Q: What does rev-vdW-DF2 give for the H-transfer step from adsorbed CH2CHCC to the Ru(10-15) surface, CH2CHCC* → CHCHCC* + H* (remark: not checked against measurements)?
A: The ΔE of reaction with adsorbates at infinite separation is 0.03 eV.

Q: What does ωB97M-V//ωB97X-D3(BJ) give for the gas-phase dissociative electron attachment e⁻ + Al(SiMe3)Cl → AlCl⁻ + SiMe3 (remark: not checked against measurements)?
A: The thermochemical threshold at 0 K is 0.94 eV.

Q: What does r²SCAN give for a Ga atom (neighbours O at 1.83, 1.83, 1.91, 2.06 and 2.12 Å; nearest metal Ga at 3.11 Å; 5.07 Å from the defect) at an O vacancy holding one H (charge 0; as H on metal; the missing O was bonded to 3 Ga; nearest metals Ga at 1.6 Å, Ga at 2.0 Å, Ga at 2.1 Å, Ga at 3.3 Å and Ga at 3.4 Å) in amorphous Ga2O3 (remark: a learned potential made the glass; this form is never the stable one in HSE06)?
A: The s-orbital spin population in the atom's PAW sphere is 0.004 electrons, the p-electron spin moment of the atom within its PAW sphere is 0.003 electrons and the d contribution to the atomic spin moment inside the PAW sphere is 0.001 electrons.

Task: estimate the r²SCAN result for wurtzite-structure AlN with 6.25% cation-site occupancy by hafnium and 2.08% charge-compensating metal-site vacancies ((0001) film at -1% biaxial strain, one quasi-random Al44Hf3N48 cell) (remark: not checked against measurements).
Answer: unit-cell dimension a 3.111 Å and c-axis lattice constant 5.035 Å

Task: estimate the RPBE ΔSCF on r2SCAN+rVV10 geometries result for a C atom (in C10H9Ru; bonded to H, 2 C and Ru; one of 9 alike) of the adsorbed product of the step RuCp2 → C10H9Ru* + H* (RuCp2 dissociates at a C-H bond of a ring) on Ir(111) surface with a 1/4 ML (2×2) oxygen overlayer in fcc hollow sites (coverage 0.98 per nm²) (remark: not checked against measurements; the product may have lower forms).
Answer: C 1s core-level shift (CLS) referenced to C with one H, 2 C and one Ru as neighbors in the free ruthenocene molecule, with the adsorbate-free substrate's work function added -0.15 eV

Task: estimate the r²SCAN result for Au_i in GaN (in its lowest form at each charge) (remark: not checked against measurements).
Answer: relaxation volume ΔV_rel of the 0 charge state 25.2 Å^3, dE_f/dε for biaxial strain in the (001) plane, tension positive, q = 0 -507 meV/%, dE_f/dε for uniaxial stress ∥ [100] (ε > 0 in tension, q = 0, min. over orientations) -217 meV/% and maximum ∂E_form/∂ε over orientations, uniaxial tension along [100] with lateral relaxation, charge state 0 -131 meV/%

Q: What does r2SCAN with HSE06 band edges give for Se_Ge in ordered Ge0.25Si0.75 (P-4m2) (an ordered alloy) (remark: a further charge may be stable; this method missed its lab check)?
A: The highest stable charge q is 2 e and the minimum stable charge state is 0.00 e.

Task: estimate the harmonic transition-state theory on RPBE//rev-vdW-DF2 result for the reaction Rh(MeCp)* + O* → Rh(cyclo[C(CH2)CHCHCHCH])* + OH* on Rh(211).
Answer: log₁₀(k1/s⁻¹), forward step, per site with θ = 1 for each adsorbed reactant, T = 200 °C -1.7, log₁₀(k1/s⁻¹), forward step, per site with θ = 1 for each adsorbed reactant, T = 300 °C 0.8, log₁₀(k1/s⁻¹), forward step, per site with θ = 1 for each adsorbed reactant, T = 400 °C 2.6 and lg(k_rev/s⁻¹) at 300 °C, site-normalised, unit coverages -1.0

Q: What does B2GP-PLYP-D3(BJ)//ωB97X-D3(BJ) give for the gas-phase ion-pair formation e⁻ + In(O)Me → InO⁻ + CH3⁺ + e⁻ (remark: not checked against measurements)?
A: The thermochemical threshold at 0 K is 9.70 eV.

Q: What does PBE0-D3(BJ)//ωB97X-D3(BJ) give for gaseous IrMeF2 (name: difluoro(methyl)iridium) (remark: not checked against measurements)?
A: The vertical IP is 9.80 eV, the adiabatic IE is 9.71 eV, the E(neutral) − E(anion) with both at the neutral equilibrium geometry is 1.80 eV, the adiabatic electron affinity (AEA) is 2.10 eV and the vertical detachment energy of the anion is 2.38 eV.

Q: What does transition-state theory on optB88-vdW//r2SCAN+rVV10 give for the reaction O-[C4H12NSi]* + HfCp2Cl2 → O-Hf(C5H5)2Cl* + [C4H12NSi]Cl (HfCp2Cl2 = dichlorobis(cyclopentadienyl)hafnium) at a full inhibitor layer of bis(dimethylamino)dimethylsilane (bound by SiMe2(NMe2)2 + H* → SiC4H12N* + C2H7N; 1.7 per nm²) on a-HfO2 with a surface OH coverage of 6.7 per nm² (1.19 nm² cell, gas at 10 Pa) (remark: not checked against measurements; from a constrained structure, not a true saddle; one patch of a glass that a learned potential made; with estimated vibrations)?
A: The log10 of the rate constant from the adsorbed state in s⁻¹ at 250 °C is -21.6.

Q: What does TASK on r2SCAN geometries give for the P63mc phase of GaN incorporating 2.7×10²¹ Si atoms per cm³ in place of 6.25% of its Ga atoms (periodic array of neutral dopants, at the undoped r2SCAN lattice, no spin-orbit coupling) (remark: not checked against measurements)?
A: The Fermi level referenced to the CBM in the charged, jellium-compensated undoped cell with as many conduction electrons is 1.920 eV.